{"compound": "WTaCN", "space_group": "Pmm2", "method": "PET-OMat-S (machine-learned potential)", "volume [Å³/atom]": 10.8}
{"compound": "V2Hf2CN2", "space_group": "Imm2", "method": "HSE06 hybrid DFT", "calculated band gap [eV]": 0.00}
{"compound": "Ca4Sr2Te5Se", "space_group": "C2/m", "method": "r2SCAN meta-GGA", "remark": "doubtful", "mean electron mass [m_e]": 0.37}
{"compound": "Ti2AlAg", "space_group": "P4/mmm", "method": "GGA-PBEsol", "volume [Å³/atom]": 16.0}